Simulation summary

| crystal | space group | case | functional | remark | E_surf [J/m^2] | measured |
|---|---|---|---|---|---|---|
| Cd3F2Br4 | I4/mmm, no. 139 | (100) surface plane, 12.2 Å slab | GGA-PBE | - | 0.10 | - |
| TaMo4 | I4/m | (110) surface, 14.9 Å film | rev-vdW-DF2 | doubtful: it includes the strain energy of another functional's geometry | 3.45 | - |
| monoclinic GaAlO3 | C2/m | (100) surface, 5.8 Å film | SevenNet-0 (machine-learned potential) | - | 0.56 | - |
| ordered Sc0.6Al0.4N | I4/mmm, no. 139 | (110) surface plane, 8.7 Å slab | GGA-PBE | doubtful: it includes the strain energy of another functional's geometry | 0.97 | - |
| monoclinic ZrO2 | P21/c, no. 14 | (010) surface plane, 5.2 Å slab | rigid-ion Morse (force field) | - | 3.77 | ZrO2 (monoclinic, P21/c): mean surface energy = 1.9 J/m² (surface enthalpy, derived from experimental data) |
| tetragonal SiS2 | - | (110) surface plane, 11.7 Å slab | PET-MAD-S 1.6 (machine-learned potential) | - | 0.66 | - |
| RuB2 | Pmmn | (100) surface, 7.1 Å film | WC | doubtful: it includes the strain energy of another functional's geometry | 2.89 | - |
| Cu2NiSn | Pmmn | (100) surface, 4.3 Å film | PW91 | doubtful: it includes the strain energy of another functional's geometry | 1.12 | - |
| Ca3Ag3P2As | P-62m, no. 189 | (10-10) surface plane, 12.1 Å slab | GGA-PBEsol | - | 1.07 | - |
| Ni2GaBi | Pmn21, no. 31 | (100) surface plane, 6.1 Å slab | GGA-PBE | - | 0.93 | - |
| Fe2Ni2AsP | R-3m | (11-20) surface, 3.7 Å film | GGA-PBEsol | - | 1.55 | - |
| LiAgCl2 | R3m | (11-20) surface, 4.0 Å film | CHGNet 0.3.0+D3(BJ) (machine-learned potential) | - | 0.21 | - |
| GeSiO4 | P21 | (001) surface, 14.3 Å film | GGA-PBE | - | 1.41 | - |
| ordered GaP0.5As0.5 | P3m1, no. 156 | (11-20) surface plane, 5.9 Å slab | r²SCAN+SOC | doubtful: it includes the strain energy of another functional's geometry | 0.75 | - |
| C40 MoSi2 | - | (0001) surface plane, 6.6 Å slab | LDA | doubtful: it includes the strain energy of another functional's geometry | 2.44 | - |
| TaCo3 | R-3m, no. 166 | (0001) surface plane, 16.4 Å slab | PET-OMat-S (machine-learned potential) | - | 2.38 | - |